{"compound": "ZrTa3C4", "space_group": "I4/mmm", "system": "element: Ta", "method": "a learned potential, harmonic, on a structure that the potential relaxed and DFT didn't", "lowest zone-center optical phonon frequency (MLIP, imaginary shown as negative) [cm-1]": 121, "highest Γ-point phonon frequency without LO-TO splitting (machine-learning potential) [cm-1]": 670, "MLIP-predicted frequency of the softest cell-doubling mode (negative for an unstable mode) [cm-1]": 83, "MLIP minimum phonon frequency ω_min (negative if imaginary, otherwise 0) [cm-1]": 0, "phonon ω_max (MLIP) [cm-1]": 737, "average vibrational frequency calculated with a machine-learned force field [cm-1]": 384}
{"compound": "nickeline (NiAs)", "system": "element: Ni", "method": "a learned potential, harmonic, on a structure that the potential relaxed and DFT didn't", "lowest zone-center optical phonon frequency (MLIP, imaginary shown as negative) [cm-1]": 135, "highest Γ-point phonon frequency without LO-TO splitting (machine-learning potential) [cm-1]": 296, "MLIP-predicted frequency of the softest cell-doubling mode (negative for an unstable mode) [cm-1]": 61, "MLIP minimum phonon frequency ω_min (negative if imaginary, otherwise 0) [cm-1]": 0, "phonon ω_max (MLIP) [cm-1]": 317, "average vibrational frequency calculated with a machine-learned force field [cm-1]": 175}
{"compound": "Sr4Se3", "space_group": "R-3m, #166", "method": "a learned potential, harmonic, on a structure that the potential relaxed and DFT didn't", "lowest zone-center optical phonon frequency (MLIP, imaginary shown as negative) [cm-1]": 46, "highest Γ-point phonon frequency without LO-TO splitting (machine-learning potential) [cm-1]": 189, "MLIP-predicted frequency of the softest cell-doubling mode (negative for an unstable mode) [cm-1]": 18, "MLIP minimum phonon frequency ω_min (negative if imaginary, otherwise 0) [cm-1]": 0, "phonon ω_max (MLIP) [cm-1]": 189, "average vibrational frequency calculated with a machine-learned force field [cm-1]": 114}
{"compound": "PbYCuS3", "space_group": "Pnma, #62", "system": "element: Pb", "method": "a learned potential, harmonic, on a structure that the potential relaxed and DFT didn't", "lowest zone-center optical phonon frequency (MLIP, imaginary shown as negative) [cm-1]": 13, "highest Γ-point phonon frequency without LO-TO splitting (machine-learning potential) [cm-1]": 312, "MLIP-predicted frequency of the softest cell-doubling mode (negative for an unstable mode) [cm-1]": 14, "MLIP minimum phonon frequency ω_min (negative if imaginary, otherwise 0) [cm-1]": 0, "phonon ω_max (MLIP) [cm-1]": 323, "average vibrational frequency calculated with a machine-learned force field [cm-1]": 168}
{"compound": "Sr2GdCu2TaO8", "space_group": "I4/mcm, #140", "method": "a learned potential, harmonic, on a structure that the potential relaxed and DFT didn't", "lowest zone-center optical phonon frequency (MLIP, imaginary shown as negative) [cm-1]": 55, "highest Γ-point phonon frequency without LO-TO splitting (machine-learning potential) [cm-1]": 903, "MLIP-predicted frequency of the softest cell-doubling mode (negative for an unstable mode) [cm-1]": 34, "MLIP minimum phonon frequency ω_min (negative if imaginary, otherwise 0) [cm-1]": 0, "phonon ω_max (MLIP) [cm-1]": 908, "average vibrational frequency calculated with a machine-learned force field [cm-1]": 304}
{"compound": "Ti5Si", "space_group": "R32", "system": "element: Ti", "method": "a learned potential, harmonic, on a structure that the potential relaxed and DFT didn't", "lowest zone-center optical phonon frequency (MLIP, imaginary shown as negative) [cm-1]": 136, "highest Γ-point phonon frequency without LO-TO splitting (machine-learning potential) [cm-1]": 379, "MLIP-predicted frequency of the softest cell-doubling mode (negative for an unstable mode) [cm-1]": 94, "MLIP minimum phonon frequency ω_min (negative if imaginary, otherwise 0) [cm-1]": 0, "phonon ω_max (MLIP) [cm-1]": 379, "average vibrational frequency calculated with a machine-learned force field [cm-1]": 227}
{"compound": "Er3CSe2", "space_group": "Immm, #71", "method": "a learned potential, harmonic, on a structure that the potential relaxed and DFT didn't", "lowest zone-center optical phonon frequency (MLIP, imaginary shown as negative) [cm-1]": 27, "highest Γ-point phonon frequency without LO-TO splitting (machine-learning potential) [cm-1]": 456, "MLIP-predicted frequency of the softest cell-doubling mode (negative for an unstable mode) [cm-1]": -11, "MLIP minimum phonon frequency ω_min (negative if imaginary, otherwise 0) [cm-1]": -21, "phonon ω_max (MLIP) [cm-1]": 476}
{"compound": "BaAu2SiSe4", "space_group": "C2221", "method": "a learned potential, harmonic, on a structure that the potential relaxed and DFT didn't", "lowest zone-center optical phonon frequency (MLIP, imaginary shown as negative) [cm-1]": 23, "highest Γ-point phonon frequency without LO-TO splitting (machine-learning potential) [cm-1]": 428, "MLIP-predicted frequency of the softest cell-doubling mode (negative for an unstable mode) [cm-1]": 11, "MLIP minimum phonon frequency ω_min (negative if imaginary, otherwise 0) [cm-1]": 0, "phonon ω_max (MLIP) [cm-1]": 434, "average vibrational frequency calculated with a machine-learned force field [cm-1]": 151}
{"compound": "HfTi3N4", "space_group": "Cmmm", "method": "a learned potential, harmonic, on a structure that the potential relaxed and DFT didn't", "lowest zone-center optical phonon frequency (MLIP, imaginary shown as negative) [cm-1]": 157, "highest Γ-point phonon frequency without LO-TO splitting (machine-learning potential) [cm-1]": 632, "MLIP-predicted frequency of the softest cell-doubling mode (negative for an unstable mode) [cm-1]": 117, "MLIP minimum phonon frequency ω_min (negative if imaginary, otherwise 0) [cm-1]": 0, "phonon ω_max (MLIP) [cm-1]": 634, "average vibrational frequency calculated with a machine-learned force field [cm-1]": 382}
{"compound": "La2MgGeO6", "space_group": "R-3", "method": "a learned potential, harmonic, on a structure that the potential relaxed and DFT didn't", "lowest zone-center optical phonon frequency (MLIP, imaginary shown as negative) [cm-1]": 46, "highest Γ-point phonon frequency without LO-TO splitting (machine-learning potential) [cm-1]": 752, "MLIP-predicted frequency of the softest cell-doubling mode (negative for an unstable mode) [cm-1]": 69, "MLIP minimum phonon frequency ω_min (negative if imaginary, otherwise 0) [cm-1]": 0, "phonon ω_max (MLIP) [cm-1]": 754, "average vibrational frequency calculated with a machine-learned force field [cm-1]": 354}
{"compound": "HgTl2O", "space_group": "R3m, #160", "system": "element: Hg", "method": "a learned potential, harmonic, on a structure that the potential relaxed and DFT didn't", "lowest zone-center optical phonon frequency (MLIP, imaginary shown as negative) [cm-1]": 20, "highest Γ-point phonon frequency without LO-TO splitting (machine-learning potential) [cm-1]": 306, "MLIP-predicted frequency of the softest cell-doubling mode (negative for an unstable mode) [cm-1]": 13, "MLIP minimum phonon frequency ω_min (negative if imaginary, otherwise 0) [cm-1]": 0, "phonon ω_max (MLIP) [cm-1]": 392, "average vibrational frequency calculated with a machine-learned force field [cm-1]": 92}
{"compound": "BaAs2", "space_group": "Pc", "method": "a learned potential, harmonic, on a structure that the potential relaxed and DFT didn't", "lowest zone-center optical phonon frequency (MLIP, imaginary shown as negative) [cm-1]": 34, "highest Γ-point phonon frequency without LO-TO splitting (machine-learning potential) [cm-1]": 249, "MLIP-predicted frequency of the softest cell-doubling mode (negative for an unstable mode) [cm-1]": 22, "MLIP minimum phonon frequency ω_min (negative if imaginary, otherwise 0) [cm-1]": 0, "phonon ω_max (MLIP) [cm-1]": 249, "average vibrational frequency calculated with a machine-learned force field [cm-1]": 121}
{"compound": "MoTeSe", "space_group": "P6_3mc, #186", "method": "a learned potential, harmonic, on a structure that the potential relaxed and DFT didn't", "lowest zone-center optical phonon frequency (MLIP, imaginary shown as negative) [cm-1]": 27, "highest Γ-point phonon frequency without LO-TO splitting (machine-learning potential) [cm-1]": 326, "MLIP-predicted frequency of the softest cell-doubling mode (negative for an unstable mode) [cm-1]": 19, "MLIP minimum phonon frequency ω_min (negative if imaginary, otherwise 0) [cm-1]": 0, "phonon ω_max (MLIP) [cm-1]": 326, "average vibrational frequency calculated with a machine-learned force field [cm-1]": 182}
{"compound": "Sr2O(CN2)", "space_group": "R-3m, #166", "method": "a learned potential, harmonic, on a structure that the potential relaxed and DFT didn't", "lowest zone-center optical phonon frequency (MLIP, imaginary shown as negative) [cm-1]": 77, "highest Γ-point phonon frequency without LO-TO splitting (machine-learning potential) [cm-1]": 2123, "MLIP-predicted frequency of the softest cell-doubling mode (negative for an unstable mode) [cm-1]": 17, "MLIP minimum phonon frequency ω_min (negative if imaginary, otherwise 0) [cm-1]": 0, "phonon ω_max (MLIP) [cm-1]": 2223, "average vibrational frequency calculated with a machine-learned force field [cm-1]": 423}
{"compound": "Mg2GaSbN4", "space_group": "Pc", "method": "a learned potential, harmonic, on a structure that the potential relaxed and DFT didn't", "lowest zone-center optical phonon frequency (MLIP, imaginary shown as negative) [cm-1]": 132, "highest Γ-point phonon frequency without LO-TO splitting (machine-learning potential) [cm-1]": 744, "MLIP-predicted frequency of the softest cell-doubling mode (negative for an unstable mode) [cm-1]": 98, "MLIP minimum phonon frequency ω_min (negative if imaginary, otherwise 0) [cm-1]": 0, "phonon ω_max (MLIP) [cm-1]": 807, "average vibrational frequency calculated with a machine-learned force field [cm-1]": 419}
{"compound": "CaCu5-type SrCu5", "space_group": "P6/mmm", "method": "a learned potential, harmonic, on a structure that the potential relaxed and DFT didn't", "lowest zone-center optical phonon frequency (MLIP, imaginary shown as negative) [cm-1]": 81, "highest Γ-point phonon frequency without LO-TO splitting (machine-learning potential) [cm-1]": 240, "MLIP-predicted frequency of the softest cell-doubling mode (negative for an unstable mode) [cm-1]": 51, "MLIP minimum phonon frequency ω_min (negative if imaginary, otherwise 0) [cm-1]": 0, "phonon ω_max (MLIP) [cm-1]": 249, "average vibrational frequency calculated with a machine-learned force field [cm-1]": 140}
{"compound": "Er3Fe4Ge4", "space_group": "Immm, #71", "method": "a learned potential, harmonic, on a structure that the potential relaxed and DFT didn't", "lowest zone-center optical phonon frequency (MLIP, imaginary shown as negative) [cm-1]": -34, "highest Γ-point phonon frequency without LO-TO splitting (machine-learning potential) [cm-1]": 274, "MLIP-predicted frequency of the softest cell-doubling mode (negative for an unstable mode) [cm-1]": -54, "MLIP minimum phonon frequency ω_min (negative if imaginary, otherwise 0) [cm-1]": -54, "phonon ω_max (MLIP) [cm-1]": 290}
{"compound": "Hf6Al7", "space_group": "R-3m, #166", "method": "a learned potential, harmonic, on a structure that the potential relaxed and DFT didn't", "lowest zone-center optical phonon frequency (MLIP, imaginary shown as negative) [cm-1]": 83, "highest Γ-point phonon frequency without LO-TO splitting (machine-learning potential) [cm-1]": 448, "MLIP-predicted frequency of the softest cell-doubling mode (negative for an unstable mode) [cm-1]": 49, "MLIP minimum phonon frequency ω_min (negative if imaginary, otherwise 0) [cm-1]": 0, "phonon ω_max (MLIP) [cm-1]": 449, "average vibrational frequency calculated with a machine-learned force field [cm-1]": 200}
{"compound": "brownmillerite Sr2In2O5", "method": "a learned potential, harmonic, on a structure that the potential relaxed and DFT didn't", "lowest zone-center optical phonon frequency (MLIP, imaginary shown as negative) [cm-1]": 85, "highest Γ-point phonon frequency without LO-TO splitting (machine-learning potential) [cm-1]": 717, "MLIP-predicted frequency of the softest cell-doubling mode (negative for an unstable mode) [cm-1]": 51, "MLIP minimum phonon frequency ω_min (negative if imaginary, otherwise 0) [cm-1]": 0, "phonon ω_max (MLIP) [cm-1]": 717, "average vibrational frequency calculated with a machine-learned force field [cm-1]": 284}
{"compound": "PbTaS2", "space_group": "P-6m2", "method": "a learned potential, harmonic, on a structure that the potential relaxed and DFT didn't", "lowest zone-center optical phonon frequency (MLIP, imaginary shown as negative) [cm-1]": -23, "highest Γ-point phonon frequency without LO-TO splitting (machine-learning potential) [cm-1]": 376, "MLIP-predicted frequency of the softest cell-doubling mode (negative for an unstable mode) [cm-1]": -16, "MLIP minimum phonon frequency ω_min (negative if imaginary, otherwise 0) [cm-1]": -23, "phonon ω_max (MLIP) [cm-1]": 376}
{"compound": "ZrRu3C", "space_group": "Pm-3m", "method": "a learned potential, harmonic, on a structure that the potential relaxed and DFT didn't", "lowest zone-center optical phonon frequency (MLIP, imaginary shown as negative) [cm-1]": 171, "highest Γ-point phonon frequency without LO-TO splitting (machine-learning potential) [cm-1]": 562, "MLIP-predicted frequency of the softest cell-doubling mode (negative for an unstable mode) [cm-1]": 127, "MLIP minimum phonon frequency ω_min (negative if imaginary, otherwise 0) [cm-1]": 0, "phonon ω_max (MLIP) [cm-1]": 750, "average vibrational frequency calculated with a machine-learned force field [cm-1]": 277}
{"compound": "Ti4N5", "space_group": "I4/m, #87", "method": "a learned potential, harmonic, on a structure that the potential relaxed and DFT didn't", "lowest zone-center optical phonon frequency (MLIP, imaginary shown as negative) [cm-1]": 131, "highest Γ-point phonon frequency without LO-TO splitting (machine-learning potential) [cm-1]": 643, "MLIP-predicted frequency of the softest cell-doubling mode (negative for an unstable mode) [cm-1]": 102, "MLIP minimum phonon frequency ω_min (negative if imaginary, otherwise 0) [cm-1]": 0, "phonon ω_max (MLIP) [cm-1]": 720, "average vibrational frequency calculated with a machine-learned force field [cm-1]": 414}
{"compound": "Zr2Ta2C3", "space_group": "C2/m", "method": "a learned potential, harmonic, on a structure that the potential relaxed and DFT didn't", "lowest zone-center optical phonon frequency (MLIP, imaginary shown as negative) [cm-1]": 132, "highest Γ-point phonon frequency without LO-TO splitting (machine-learning potential) [cm-1]": 716, "MLIP-predicted frequency of the softest cell-doubling mode (negative for an unstable mode) [cm-1]": 76, "MLIP minimum phonon frequency ω_min (negative if imaginary, otherwise 0) [cm-1]": 0, "phonon ω_max (MLIP) [cm-1]": 716, "average vibrational frequency calculated with a machine-learned force field [cm-1]": 368}
{"compound": "Sc2TaC2", "space_group": "P-3m1", "method": "a learned potential, harmonic, on a structure that the potential relaxed and DFT didn't", "lowest zone-center optical phonon frequency (MLIP, imaginary shown as negative) [cm-1]": 182, "highest Γ-point phonon frequency without LO-TO splitting (machine-learning potential) [cm-1]": 659, "MLIP-predicted frequency of the softest cell-doubling mode (negative for an unstable mode) [cm-1]": 42, "MLIP minimum phonon frequency ω_min (negative if imaginary, otherwise 0) [cm-1]": 0, "phonon ω_max (MLIP) [cm-1]": 686, "average vibrational frequency calculated with a machine-learned force field [cm-1]": 369}